Simulation summary

A complex of La at the Al position and La at the Al position in sapphire (Al₂O₃) (charge -1, spin 1/2, about C1 symmetry, nucleus: Al with 6 O at 1.79 to 2.08 Å, 2.98 Å from the atom with the most spin) was studied in r2SCAN on HSE06 geometries, where its e²qQ/h of ²⁷Al equals 5.86 MHz and its spin density integrated over the atom's Voronoi cell equals 0.036 electrons.
The ligand transfer Cl* + HI → I* + HCl, which hands I to a top La atom (originally bonded to 8 Cl) on LaCl₃ (10-10) surface (periodic surface cell, 1.96 nm² in area) was studied in HSE06-D3(BJ)//r2SCAN+rVV10 (remark: not checked against measurements), where its adsorption energy before reaction (negative if bound) equals -0.53 eV, its reaction energy at infinite separation of both reactants and products equals -0.03 eV, its ΔE from separated reactants to adsorbed products, prior to desorption equals -0.39 eV, its desorption energy of the volatile product equals 0.36 eV and its ΔE_rxn (separated reactants → separated products, lowest-energy surface configuration found) equals -0.18 eV.
Within rev-vdW-DF2, an ordered monolayer of the phosphonic acid C6H7O3P (R-PO(OH)2 → RPO3* + H2, R = phenyl) on clean Al(111) (packing density 4.84 molecules/nm², 2 per supercell) (remark: not checked against measurements; a thicker slab binds a little more weakly; the molecules pull a cation off the surface, and may etch it) is found to have a per-molecule reaction energy ΔE_r (from the uncoated surface and gaseous reactant, ΔE_r < 0 favorable) of -4.20 eV and an areal reaction energy ΔE/A (uncoated surface and gas as reference, ΔE < 0 favorable) of -20.3 eV/nm².
A Cr interstitial defect in zinc-blende InP (at the energy minimum of the migration path) was studied in DFT-r2SCAN (remark: this method missed its lab check), where its elastic dipole P at charge +1, Fermi level at the valence band maximum, with P_ij = P δ_ij (positive for expansion of the host) equals 4.8 eV.
Within RPBE, hafnium diffusing through bulk rhodium (remark: the same calculation in r2SCAN missed its lab check) is found to have an energy penalty for substitutional occupancy by Hf relative to its most stable state there of 0.00 eV and an energy of the Hf–vacancy pair on the Rh lattice sites above the Hf ground-state configuration there of 1.57 eV.
Within r2SCAN+rVV10, the reaction In-O + H2 → In-H + H-O of one molecule with one In-O bond in non-crystalline InGaZnO₄ (at a representative 2.26 Å In–O bond, with the attacked In coordinated by 6 O, and the leaving O by 2 Zn and 2 In at 90°, 99° and 132° to that bond) (remark: a learned potential made the glass; other bonds change too; reducing the cations instead may be far more favourable) is found to have a reaction-energy zero-point correction ΔZPE (free gas and pristine glass as reference) of 0.24 eV.
Within DFT-r2SCAN, wurtzite GaN co-doped with Li (8.33% of cation sites) and Ta (8.33% of cation sites) (zero stress, one Ga₄₀Li₄Ta₄N₄₈ SQS supercell, best unconstrained minimum-energy path found for switching 48 f.u.) (remark: not checked against measurements) is found to have a polarization reversal barrier of 78.4 meV per formula unit.
Within DFT-HSE06, Pt at the Dy position in bixbyite Dy₂O₃ (24d Wyckoff site with 6 oxygen neighbors, average site–O distance 2.28 Å) (remark: a charge may not be stable; the carriers may be the host's own; a further charge may be stable) is found to have a highest stable charge state of 3 e.